DFT results

[r2SCAN+D4] orthorhombic C7H4NCl in Pmm2, no. 25: net spin moment = 0.00 μB/atom
[vdW-DF-cx] tetragonal SrCaSeS in P4mm, no. 99: net spin moment = 0.00 μB/atom
[r2SCAN+rVV10] tetragonal Fe5AsS4 in P4/n, no. 85: net spin moment = 0.00 μB/atom
[r2SCAN+U] Mn2F7 in P21 (remark: the magnetic order is undecided): net spin moment = 0.78 μB/atom